First-principles data

Crystal	Symmetry	Theory	Result
C8H2Cl2N2O2	Pnma	r²SCAN+rVV10	hole mass parallel to the c-axis 3.9 m_e; mh* along b 8.4 m_e; m*h,a 18 m_e
KAgBeBr4	P2_1/m	r²SCAN+rVV10	mh* along b 4.9 m_e; mh* at 2° from [101] 11 m_e; mh* at 15° from [10−1] 21 m_e
KInSb	C2/m	r²SCAN+rVV10	mh* at 8° from [10−1] 0.27 m_e; mh* at 12° from [101] 1.0 m_e; mh* along b 1.2 m_e
Cs2CeHo2Se6	C2/m	r²SCAN+rVV10	m*h,a 0.82 m_e; mh* along b 0.98 m_e; out-of-plane hole effective mass (⊥ ab) 38 m_e
Sr6ZnIr2O12	C2/m	r2SCAN	mh* along b 5.9 m_e; mh* at 13° from [10−1] 6.6 m_e; hole effective mass at 30° from the normal to the ab plane 13 m_e
LaTaN3	P1	r2SCAN	effective mass of holes at 4° to the ac-plane normal 0.93 m_e; mh* at 2° from [101] 1.6 m_e; effective hole mass along a direction 27° from the a axis 3.0 m_e
hexagonal lithium iodate	-	r2SCAN	hole effective mass in the ab plane 5.7 m_e; hole mass parallel to the c-axis 7.0 m_e
Rb2PuO3	C2/m	r2SCAN	mh* along b 5.9 m_e; effective hole mass along a direction 2° from the a axis 8.3 m_e
Ba2AgUS5	Cmc21	r²SCAN+rVV10	hole mass parallel to the c-axis 1.3 m_e; m*h,a 1.7 m_e; mh* along b 27 m_e
WMo2Te2Se4	P3m1	r²SCAN+rVV10	hole effective mass in the ab plane 0.75 m_e
C14H14CdN6O3S2	C2/c	r²SCAN+rVV10	hole mass parallel to the c-axis 7.2 m_e; mh* along b 31 m_e
Li2CrTi2S6	C2/m	r2SCAN	mh* along b 0.70 m_e; effective hole mass along a direction 8° from the a axis 8.4 m_e; hole effective mass at 8° from the normal to the ab plane 48 m_e
Sr3Sn2O7	I4/mmm	r2SCAN	hole effective mass in the ab plane 3.0 m_e; hole mass parallel to the c-axis 1.1 m_e
YGa2BO6	C2/c	r2SCAN	hole effective mass at 10° from the normal to the bc plane 1.6 m_e; m* of holes at 10° from the c-axis 3.1 m_e; mh* along b 5.3 m_e
GdTeAt	Pmmn	r²SCAN+rVV10	m*h,a 0.36 m_e; mh* along b 0.65 m_e; hole mass parallel to the c-axis 3.1 m_e
C10H16N10OS2	P-1	r²SCAN+rVV10	effective hole mass along a direction 17° from the a axis 9.0 m_e; effective mass of holes at 15° to the ac-plane normal 16 m_e; m* of holes at 18° from the c-axis 25 m_e
CaSc2Se4	P2/m	r²SCAN+rVV10	effective hole mass along a direction 2° from the a axis 0.27 m_e; mh* along b 0.64 m_e; hole effective mass at 2° from the normal to the ab plane 1.7 m_e
Cs2PrNdS4	P2/m	r²SCAN+rVV10	m*h,a 0.77 m_e; mh* along b 0.77 m_e; out-of-plane hole effective mass (⊥ ab) 3.8 m_e
Na6TiCl8	R-3m	r²SCAN+U	hole effective mass in the ab plane 18 m_e; hole mass parallel to the c-axis 40 m_e
BaSr2As2	P-3m1	r²SCAN+rVV10	hole effective mass in the ab plane 1.8 m_e; hole mass parallel to the c-axis 1.5 m_e
Na2ThF6	P321	r2SCAN	hole effective mass in the ab plane 5.0 m_e; hole mass parallel to the c-axis 3.1 m_e
LiGaBr3	P2_1/m	r²SCAN+rVV10	m* of holes at 11° from the c-axis 1.7 m_e; mh* along b 7.2 m_e; hole effective mass at 11° from the normal to the bc plane 7.6 m_e
HgPSeS2	P-1	r²SCAN+rVV10	effective hole mass along a direction 18° from the a axis 0.56 m_e; mh* at 22° from [1−1−1] 1.2 m_e; effective mass of holes at 14° to the ac-plane normal 2.2 m_e
SmHS	P-6m2	r2SCAN	hole effective mass in the ab plane 0.20 m_e; hole mass parallel to the c-axis 1.3 m_e
K2LaAcS4	P2/m	r²SCAN+rVV10	m*h,a 2.0 m_e; mh* along b 2.1 m_e; out-of-plane hole effective mass (⊥ ab) 4.9 m_e
K2SeI2Br4	I4/m	r²SCAN+rVV10	hole effective mass in the ab plane 3.2 m_e; hole mass parallel to the c-axis 0.81 m_e
LiYO2	Pnma	r2SCAN	m*h,a 2.9 m_e; mh* along b 3.9 m_e; hole mass parallel to the c-axis 5.1 m_e
Mg2Cd2TeSe3	C2	r²SCAN+rVV10	hole effective mass at 20° from the normal to the ab plane 0.57 m_e; mh* along b 1.0 m_e; effective hole mass along a direction 20° from the a axis 1.9 m_e
lithium hexafluorogermanate	P321	r2SCAN	hole effective mass in the ab plane 29 m_e; hole mass parallel to the c-axis 15 m_e
CuGaBr4	P-42c	r²SCAN+rVV10	hole effective mass in the ab plane 7.0 m_e; hole mass parallel to the c-axis 3.9 m_e
C4H3BrN2	P2_1/c	r²SCAN+rVV10	effective hole mass along a direction 5° from the a axis 1.0 m_e; mh* along b 2.3 m_e; hole effective mass at 5° from the normal to the ab plane 12 m_e
Al2CS	P-4m2	r2SCAN	hole effective mass in the ab plane 1.1 m_e; hole mass parallel to the c-axis 0.43 m_e